Computed values

CeAcTaN$_{4}$ (space group Cmcm) by r²SCAN → ΔE$_{f}$ -1.49 eV per atom
Y$_{2}$HfAl$_{9}$ (space group P4/mmm) by r²SCAN → small-sphere absorption in water over the 400–700 nm range 11 μm²/μm³, small-sphere absorption in water over the 700–1350 nm range 6.2 μm²/μm³
Ra2NbF8 (space group Cm) by r²SCAN → average spin moment per Nb atom including induced moments 1 Bohr magnetons
Y$_{2}$Hf$_{2}$O$_{5}$Se$_{2}$ (space group I4/mmm) by r²SCAN → first-order pressure coefficient of the electronic gap -12.3 meV/GPa, computed V(dE_g/dV) 1.50 eV, computed V(∂E$_{g}$^dir/∂V) 1.50 eV, inverse volume compressibility 122 GPa
Li2MgHfSe4 (space group P2/m) by r²SCAN → atomic volume 20.5 A^3/atom
CaGa$_{2}$Sb$_{2}$ (space group R$\bar{3}$m) by r²SCAN+rVV10 → average atomic basin volume of calcium from Bader analysis 15.3 Å3, average atomic basin volume of gallium from Bader analysis 21.0 Å3, average atomic basin volume of antimony from Bader analysis 40.1 Å3
WCo3 (space group Pm-3m) by r²SCAN → modulus of rigidity 160 GPa, E-modulus 407 GPa, lateral contraction ratio ν 0.27, calculated density 13.2 g/cm3, inverse volume compressibility 294 GPa, universal anisotropy factor A$_{U}$ 0.58
Tb$_{2}$Ir$_{3}$Ge$_{5}$ (space group Ibam) by r²SCAN → real part of the dielectric function at 633 nm 5.7, ε″(633 nm) 13